Calculated properties

TiN(100) (clean surface), reaction C2H5O* → C2H5* + O* at a full inhibitor layer of ethanol (bound by EtOH → C2H5O* + ½ H2; 6.7 per nm²), 1.78 nm² periodic slab model | transition-state theory on optB88-vdW//r²SCAN+rVV10 (remark: r2SCAN+rVV10 missed its lab check on layers' densities and losses; the product can fall back, so it assumes a further step that takes 1 s; the products may lie far above their lowest places; with estimated vibrations) | log10 of the net turnover frequency in s⁻¹ at 150 °C, neglecting competing reactions: -8.6 | log10 of the net turnover frequency in s⁻¹ at 250 °C, neglecting competing reactions: -6.7 | log10 of the net turnover frequency in s⁻¹ at 350 °C, neglecting competing reactions: -5.6 | log10 of the net turnover frequency in s⁻¹ at 450 °C, neglecting competing reactions: -4.8
amorphous Si3N4, surface groups: 4.3 NH2/nm² + 4.3 NH/nm², reaction N-H* + Y(MeCp)3 → N-Y(MeCp)2* + MeCpH (Y(MeCp)3 = tris(methylcyclopentadienyl)yttrium), A = 1.16 nm², P = 10 Pa | transition-state theory on optB88-vdW//r²SCAN+rVV10 (remark: r2SCAN+rVV10 missed its lab check on sticking probabilities; its edge-sharing tetrahedra may be unusually reactive; one patch of a glass that a learned potential made; the reference surface relaxed to a lower form; the slab has a lower form) | log10 of the net turnover frequency in s⁻¹ at 150 °C, neglecting competing reactions: 0.7 | log10 of the net turnover frequency in s⁻¹ at 250 °C, neglecting competing reactions: 2.9 | log10 of the net turnover frequency in s⁻¹ at 350 °C, neglecting competing reactions: 2.4 | log10 of the net turnover frequency in s⁻¹ at 450 °C, neglecting competing reactions: 1.8
amorphous HfO2 with 6.7 OH/nm², reaction [C5H7O2]* + MoCl5 → Cl* + [C5H7O2]MoCl4* at a full inhibitor layer of acetylacetone (enol) (bound by Hacac + OH* → C5H7O2* + H2O; 3.3 per nm²), A = 1.19 nm², P = 10 Pa | transition-state theory on HSE06-D3(BJ)//r²SCAN+rVV10 (remark: not checked against measurements; an electron may have moved between the precursor and the surface; its electronic state is in doubt; one patch of a glass that a learned potential made; the adsorbed precursor is ionized, so this holds only at about one per cell; the product can fall back, so it assumes a further step that takes 1 s; with estimated vibrations) | log10 of the net turnover frequency in s⁻¹ at 250 °C, neglecting competing reactions: -13.7 | log10 of the net turnover frequency in s⁻¹ at 400 °C, neglecting competing reactions: -13.8 | log10 of the net turnover frequency in s⁻¹ at 550 °C, neglecting competing reactions: -13.8
bare Ir(111), reaction [C5H14NSi]* + MoO2Cl2 → Cl* + [C5H14NSi]MoO2Cl* at a full inhibitor layer of (dimethylamino)trimethylsilane (bound by SiMe3(NMe2) → SiC5H14N* + ½ H2; 1.9 per nm²), 1.59 nm² cell, gas at 10 Pa | transition-state theory on r²SCAN+rVV10 (remark: not checked against measurements; an unconfirmed saddle; the product can fall back, so it assumes a further step that takes 1 s; with estimated vibrations) | log10 of the net turnover frequency in s⁻¹ at 250 °C, neglecting competing reactions: -12.6 | log10 of the net turnover frequency in s⁻¹ at 400 °C, neglecting competing reactions: -12.8 | log10 of the net turnover frequency in s⁻¹ at 550 °C, neglecting competing reactions: -12.9
clean Mo(110) surface, reaction MoF6 → MoF5* + F* at a full inhibitor layer of butanethiol (bound by BuSH → C4H9S* + ½ H2; 5.9 per nm²), A = 1.54 nm², P = 10 Pa | transition-state theory on rev-vdW-DF2//r²SCAN+rVV10 (remark: not checked against measurements; each molecule is taken to wait as the bound ion; from a constrained structure, not a true saddle; the adsorbed precursor is ionized, so this holds only at about one per cell; the inhibitors move aside, over an unknown barrier; the product can fall back, so it assumes a further step that takes 1 s; the top may be a constrained point on the way into the layer; with estimated vibrations) | log10 of the net turnover frequency in s⁻¹ at 250 °C, neglecting competing reactions: -6.2 | log10 of the net turnover frequency in s⁻¹ at 400 °C, neglecting competing reactions: -7.4 | log10 of the net turnover frequency in s⁻¹ at 550 °C, neglecting competing reactions: -8.3
Si0.5Ge0.5(100)-(2×1), with one H on each dimer atom, reaction Si-H* + MoF6 → Si-MoF5* + HF, 1.22 nm² cell, gas at 10 Pa | transition-state theory on optB88-vdW//r²SCAN+rVV10 (remark: r2SCAN+rVV10 missed its lab check on sticking probabilities; a higher saddle may lie on the way; a structure isn't fully relaxed; an electron probably moves on adsorption; one random arrangement of the alloy; with estimated vibrations) | log10 of the net turnover frequency in s⁻¹ at 150 °C, neglecting competing reactions: -5.7 | log10 of the net turnover frequency in s⁻¹ at 250 °C, neglecting competing reactions: -4.3 | log10 of the net turnover frequency in s⁻¹ at 350 °C, neglecting competing reactions: -3.4 | log10 of the net turnover frequency in s⁻¹ at 450 °C, neglecting competing reactions: -2.7
(0001) surface of ruthenium with all fcc hollow sites occupied by hydrogen atoms, reaction HfCp(NMe2)3 → Hf(C5H5)(NMe2)2* + NMe2* (HfCp(NMe2)3 = (cyclopentadienyl)tris(dimethylamido)hafnium), A = 1.01 nm², P = 10 Pa | transition-state theory on rev-vdW-DF2//r²SCAN+rVV10 (remark: this method missed its lab check on sticking probabilities; a lower, reacted state exists; an approximate top, which may be no true saddle; another reaction may be faster; crowded by its periodic images; the product can fall back, so it assumes a further step that takes 1 s; with estimated vibrations) | log10 of the net turnover frequency in s⁻¹ at 250 °C, neglecting competing reactions: -18.9 | log10 of the net turnover frequency in s⁻¹ at 350 °C, neglecting competing reactions: -18.7 | log10 of the net turnover frequency in s⁻¹ at 450 °C, neglecting competing reactions: -18.5
clean W(110) surface, reaction SiMe2(tBu)(NMe2) → SiMe2(tBu)* + NMe2* (SiMe2(tBu)(NMe2) = (tert-butyl)(dimethylamino)dimethylsilane), A = 1.13 nm², P = 10 Pa | transition-state theory on optB88-vdW//r²SCAN+rVV10 (remark: r2SCAN+rVV10 missed its lab check on sticking probabilities; crowded by its periodic images; with estimated vibrations) | log10 of the net turnover frequency in s⁻¹ at 150 °C, neglecting competing reactions: -4.1 | log10 of the net turnover frequency in s⁻¹ at 250 °C, neglecting competing reactions: -4.0 | log10 of the net turnover frequency in s⁻¹ at 350 °C, neglecting competing reactions: -3.9 | log10 of the net turnover frequency in s⁻¹ at 450 °C, neglecting competing reactions: -3.9
model of the native oxide film on cobalt, wurtzite CoO(0001) with bridging OH at a surface density of 5.7 nm⁻², reaction O-H* + Ru(tmm)(CO)3 → O-Ru(CO)3(tmm·H)* (Ru(tmm)(CO)3 = tricarbonyl(trimethylenemethane)ruthenium) at a full inhibitor layer of aniline (bound by aniline + OH* → C6H6N* + H2O; 3.6 per nm²), A = 1.40 nm², P = 10 Pa | transition-state theory on r²SCAN+rVV10 (remark: not checked against measurements; an upper limit; from a constrained structure, not a true saddle; the final products' energy is unknown; the true top may be higher; with estimated vibrations) | log10 of the net turnover frequency in s⁻¹ at 150 °C, neglecting competing reactions: -27.5 | log10 of the net turnover frequency in s⁻¹ at 250 °C, neglecting competing reactions: -22.4 | log10 of the net turnover frequency in s⁻¹ at 350 °C, neglecting competing reactions: -18.9
Si(100)-(2×1), with one H on each dimer atom, carrying the product of Si-H* + Ru(cymene)(chd) → Si-Ru(cymene)(chd·H)*, reaction Ru(cymene)(chd·H)* + H2 → Ru(chd·H)(H2)* + cymene (with further changes of bonds), A = 1.18 nm², P = 10 Pa | transition-state theory on r²SCAN+rVV10 (remark: not checked against measurements; a lower path may exist; other bonds change too; the precursor's own reaction is doubtful; with estimated vibrations) | log10 of the net turnover frequency in s⁻¹ at 150 °C, neglecting competing reactions: -9.2 | log10 of the net turnover frequency in s⁻¹ at 250 °C, neglecting competing reactions: -6.7 | log10 of the net turnover frequency in s⁻¹ at 350 °C, neglecting competing reactions: -5.0 | log10 of the net turnover frequency in s⁻¹ at 450 °C, neglecting competing reactions: -3.7
bare C54-TiSi2(001), reaction C2H5O* → C2H4O + H* at a full inhibitor layer of ethanol (bound by EtOH → C2H5O* + H*; 5.1 per nm²), 1.57 nm² cell | transition-state theory on optB88-vdW//r²SCAN+rVV10 (remark: r2SCAN+rVV10 missed its lab check on layers' densities and losses; a lower path may exist; the loss may only thin the layer; the slab has a lower form; with estimated vibrations) | log10 of the net turnover frequency in s⁻¹ at 150 °C, neglecting competing reactions: -8.6 | log10 of the net turnover frequency in s⁻¹ at 250 °C, neglecting competing reactions: -3.8 | log10 of the net turnover frequency in s⁻¹ at 350 °C, neglecting competing reactions: -0.8 | log10 of the net turnover frequency in s⁻¹ at 450 °C, neglecting competing reactions: 1.1
bare amorphous Al2O3, reaction SiMe3(NMe2) → SiC4H12N* + CH3* (SiMe3(NMe2) = (dimethylamino)trimethylsilane), 1.11 nm² cell, gas at 10 Pa | transition-state theory on ωB97M-V//r²SCAN+rVV10 (remark: r2SCAN+rVV10 missed its lab check on sticking probabilities; one patch of a glass that a learned potential made; the product can fall back, so it assumes a further step that takes 1 s) | log10 of the net turnover frequency in s⁻¹ at 150 °C, neglecting competing reactions: 0.3 | log10 of the net turnover frequency in s⁻¹ at 250 °C, neglecting competing reactions: 2.5 | log10 of the net turnover frequency in s⁻¹ at 350 °C, neglecting competing reactions: 3.5 | log10 of the net turnover frequency in s⁻¹ at 450 °C, neglecting competing reactions: 1.9
bare NiSi(010), in the setting Pnma, whose b is the shortest axis, reaction Ru(EtCp)2 → C14H17Ru* + H* (by C-H scission; Ru(EtCp)2 = bis(ethylcyclopentadienyl)ruthenium) at a full inhibitor layer of butanethiol (bound by BuSH → C4H9S* + H*; 4.4 per nm²), 1.13 nm² cell, gas at 10 Pa | transition-state theory on optB88-vdW//r²SCAN+rVV10 (remark: not checked against measurements; a surface atom is drawn up, over an unknown barrier; from a constrained structure, not a true saddle; the final products' energy is unknown; the slab has a lower form; with estimated vibrations) | log10 of the net turnover frequency in s⁻¹ at 150 °C, neglecting competing reactions: -36.5 | log10 of the net turnover frequency in s⁻¹ at 250 °C, neglecting competing reactions: -29.8 | log10 of the net turnover frequency in s⁻¹ at 350 °C, neglecting competing reactions: -25.2
amorphous MoO3 with 4.1 OH per nm² (a model of molybdenum's native oxide), reaction O-H* + Ru(EtCp)(dmpd) → O-Ru(EtCp)* + Hdmpd (Ru(EtCp)(dmpd) = (2,4-dimethylpentadienyl)(ethylcyclopentadienyl)ruthenium), 1.46 nm² cell, gas at 10 Pa | transition-state theory on r²SCAN+rVV10 (remark: this method missed its lab check on sticking probabilities; an electron probably moves on adsorption; an upper limit; from a constrained structure, not a true saddle; its electronic state is in doubt; one patch of a glass that a learned potential made; the adsorbed molecule is an ion; with estimated vibrations) | log10 of the net turnover frequency in s⁻¹ at 150 °C, neglecting competing reactions: -1.9 | log10 of the net turnover frequency in s⁻¹ at 250 °C, neglecting competing reactions: 0.7 | log10 of the net turnover frequency in s⁻¹ at 350 °C, neglecting competing reactions: 1.9 | log10 of the net turnover frequency in s⁻¹ at 450 °C, neglecting competing reactions: 1.5
low-cristobalite SiO2(101) carrying 4.9 single (non-geminal) silanols per nm², reaction O-H* + MoCl5 → O-MoCl4* + HCl, A = 1.63 nm², P = 10 Pa | transition-state theory on optB88-vdW//r²SCAN+rVV10 (remark: r2SCAN+rVV10 missed its lab check on sticking probabilities; a lower path may exist; a proton moves first, over the path's highest saddle; includes a surface proton's move) | log10 of the net turnover frequency in s⁻¹ at 150 °C, neglecting competing reactions: 3.6 | log10 of the net turnover frequency in s⁻¹ at 250 °C, neglecting competing reactions: 2.5 | log10 of the net turnover frequency in s⁻¹ at 350 °C, neglecting competing reactions: 1.8 | log10 of the net turnover frequency in s⁻¹ at 450 °C, neglecting competing reactions: 1.3
clean Cu(111) surface, reaction SiH3(NSi2H6) → SiH2(NSi2H6)* + H* at a full inhibitor layer of aniline (bound by aniline → C6H6N* + ½ H2; 5.4 per nm²), less one molecule per cell,, A = 1.48 nm², P = 10 Pa | transition-state theory on r²SCAN+rVV10 (remark: not checked against measurements; an unconfirmed saddle; assumes that the H is carried off; the top may be a constrained point on the way into the layer; with estimated vibrations) | log10 of the net turnover frequency in s⁻¹ at 150 °C, neglecting competing reactions: -0.3 | log10 of the net turnover frequency in s⁻¹ at 250 °C, neglecting competing reactions: -0.7 | log10 of the net turnover frequency in s⁻¹ at 350 °C, neglecting competing reactions: -0.9